First-principles data

Within r²SCAN, PbHg2ZnTe3S [Pmm2, orthorhombic] is found to have an energy of formation of -0.31 eV per atom. ordered NbW0.5Mo0.5C2 [P3m1, trigonal] was studied in GGA-PBEsol, where its energy of formation equals -0.22 eV per atom. SrZn4S5 [C2/m, monoclinic] was studied in MACE-MPA-0 (machine-learned potential), where its energy of formation equals -0.78 eV per atom. Within GGA-PBEsol, CoNi2AgAl4 [P4/mmm, tetragonal] is found to have an energy of formation of -0.45 eV per atom. TaHfW4Mo2 [P-4m2, tetragonal] was studied in HSE (remark: doubtful: it includes the strain energy of another functional's geometry), where its energy of formation equals -0.02 eV per atom. Within PET-OMat-S (machine-learned potential), Ta3Co [P4/mmm] is found to have an energy of formation of -0.06 eV per atom. MgHf3As4 [Pm-3m, cubic] was studied in MACE-MPA-0 (machine-learned potential), where its energy of formation equals -0.86 eV per atom. Ta3Si [I4/mmm, tetragonal] was studied in N12, where its energy of formation equals -0.17 eV per atom. As measured, Ta3Si (P42/n) has a formation enthalpy of -36.9 kcal/mol (298 K). Hf2CoCuGe2 [P3m1, trigonal] was studied in r²SCAN-L, where its energy of formation equals -0.54 eV per atom. Within DFT-LDA, Sr2ZnO3 [Pnma, orthorhombic] (remark: doubtful: it includes the strain energy of another functional's geometry) is found to have an energy of formation of -2.78 eV per atom. Within GGA-PBEsol, Sr2AuSb [Fm-3m, cubic] is found to have an energy of formation of -0.91 eV per atom. TiCr2SiC4 [P3m1] was studied in SevenNet-0 (machine-learned potential) (remark: doubtful: it relaxed to a cell whose proportions differ from the given one's by over 8%), where its energy of formation equals 0.01 eV per atom. Within r²SCAN, HfMo2NbN4 [Pmm2] is found to have an energy of formation of -0.98 eV per atom. ScMg6Y [P4/mmm, tetragonal] was studied in r²SCAN+SOC, where its energy of formation equals -0.05 eV per atom. SrTlGaP2 [C2/m] was studied in SOGGA11, where its energy of formation equals -0.57 eV per atom. Within r²SCAN, BAl2N3 [Cmc21, orthorhombic] is found to have an energy of formation of -1.41 eV per atom. In2Ge2ScGaTe6 [C2, monoclinic] was studied in SCAN+rVV10 (remark: doubtful: it includes the strain energy of another functional's geometry), where its energy of formation equals -0.37 eV per atom. Within HSE, ordered CuSn0.5Si0.5P2 [I-4, tetragonal] (remark: doubtful: it includes the strain energy of another functional's geometry) is found to have an energy of formation of -0.04 eV per atom. TaNbCTe2 [C2/m] was studied in r²SCAN (remark: doubtful: it includes the strain energy of another functional's geometry), where its energy of formation equals -0.58 eV per atom. YCd2 [P6/mmm, hexagonal] was studied in r²SCAN, where its energy of formation equals -0.40 eV per atom. Within MACE-MPA-0 (machine-learned potential), PtPbBiO6 [P312, trigonal] is found to have an energy of formation of -0.96 eV per atom. Ba2HgP2 [I4/mmm, tetragonal] was studied in GGA-PBEsol, where its energy of formation equals -0.82 eV per atom. Within SCAN+rVV10, Lu2Ir3Ga [R-3m, rhombohedral] (remark: doubtful: it includes the strain energy of another functional's geometry) is found to have an energy of formation of -0.98 eV per atom. Mg2ZrCu4Ge [P4/mmm, tetragonal] was studied in r²SCAN, where its energy of formation equals -0.03 eV per atom.